Computed values

crystal, space group, case, method, result
CrFe8Ge3, "C2, no. 5", near configuration, PBEsol, a 9.699 Å; lattice parameter b 8.769 Å; c-axis length 6.540 Å; closest separation of the Cr atom pair 2.381 Å
Mg3Sc2SiO8, "Cm, no. 8", -, HSE06, a 16.58 Å; lattice parameter b 3.236 Å; c-axis length 5.709 Å
Ti5WGe2Si2, "Cmmm, no. 65", -, r2SCAN, a 3.564 Å; lattice parameter b 4.351 Å; c-axis length 19.72 Å; density 6.786 g/cm^3; mean NN distance 2.626 Å; smallest interatomic separation 2.582 Å
V6CrGa, "Pm-3, no. 200", "Si dopant on a Ga site, 1 out of 4", r2SCAN, a 4.705 Å; mean distance between the dopant and its 12 nearest neighbours 2.615 Å; change in average atomic volume -0.546 %